Formula & Symmetry & Theory & Theoretical band gap [eV] \\
\hline
Ti$_{2}$HfMo$_{2}$ intermetallic & R$\bar{3}$m & MS0 & 0.0 \\